NpCu₂Ge₂ in I4/mmm by PBEsol+SOC -> magnetization M 0.69 μ_B/atom
Sr₃Mg₂Zn₇ in C2/m by r²SCAN+SOC -> density of states within about 0.4 eV of the Fermi energy 0.475 states/eV per atom
LaY₃Ru₄Pb₄Si₄ in Cm by hybrid DFT (HSE06) -> E_f -0.76 eV atom⁻¹
alpha-PbO₂, fluorine dopant on an oxygen site (F_O), 1 of 16 replaced by SevenNet-0+D3(BJ) (machine-learned potential) -> substitution energy -1.94 eV
Ti₂InN MAX phase by PET-OMat-S (machine-learned potential) -> cell volume per atom 14.6 Å^3/atom
TiNbZnSn in Pmmm, neutral Sn-on-Ti antisite, 32-atom cell by DFT (r2SCAN) -> mean radial displacement of the defect's first coordination shell (positive outward) 0.039 Å, maximum host-atom displacement Δr_max 0.101 Å
ZrTiNi₄Te₆ in Pm by r²SCAN+D3(BJ) -> cell volume per atom 22.9 Å^3/atom
BaCa₂Al in P2₁/m by r²SCAN+rVV10 -> density of states within about 0.4 eV of the Fermi energy 0.891 states/eV per atom
SrMgGe3 in Cmcm, (001) surface, 6.1 Å film by DFT (PBEsol) -> mean nearest-neighbour distance 2.775 Å, film thickness (nucleus to nucleus) 4.543 Å, shortest interatomic contact 2.496 Å
UOSe in P4/nmm, neutral U vacancy, 24-atom cell by DFT (r2SCAN) -> net spin magnetic moment per cell 10.01 μB, largest single-site spin moment (m_max) 1.659 μB
MnTiF₆ in Fm3̄m, neutral titanium-site vacancy (V_Ti), calculated in a cell of 32 atoms by r²SCAN+rVV10 -> net spin magnetic moment per cell 16 μB, largest single-site spin moment (m_max) 4.122 μB
TaW₃ (010) surface in Immm, 9.0 Å thick film by MACE-MPA-0 (machine-learned potential) -> surface energy σ 3.16 J/m2